Calculated properties

A 2D form of GeBi2Te4 was studied in PBEsol, where its lowest optical phonon frequency at Γ (imaginary shown as negative) equals 28.93 1/cm.
Within MACE-MPA-0 (machine-learned potential), rhombohedral bismuth titanium aluminum oxide (Bi2TiAlO6) in R3 is found to have a lowest optical phonon frequency at Γ (imaginary shown as negative) of 72.39 1/cm.
rhombohedral Cd2SeTe in R3m ((0001)-plane biaxial strain: +1%) was studied in revPBE+D3(BJ), where its lowest optical phonon frequency at Γ (imaginary shown as negative) equals 25.81 1/cm.
hexagonal iridium silicide (Ir2Si) in P63/mmc (at 10 GPa) was studied in MACE-MPA-0 (machine-learned potential), where its lowest optical phonon frequency at Γ (imaginary shown as negative) equals -177.7 1/cm.
A 2D form of tin monoxide (SnO) was studied in SevenNet-0 (machine-learned potential), where its lowest optical phonon frequency at Γ (imaginary shown as negative) equals 96.79 1/cm.
trigonal Al3P2As in P3m1 was studied in PET-OMAD-S (machine-learned potential), where its lowest optical phonon frequency at Γ (imaginary shown as negative) equals 70.84 1/cm.
cubic potassium rubidium cadmium fluoride (KRbCd2F6) in Fm-3m was studied in PET-OMat-S (machine-learned potential), where its lowest optical phonon frequency at Γ (imaginary shown as negative) equals -81.92 1/cm.
L12 Ag3Au (lattice fixed to that of Ag3In) was studied in PET-OMAD-S (machine-learned potential), where its lowest optical phonon frequency at Γ (imaginary shown as negative) equals 90.44 1/cm.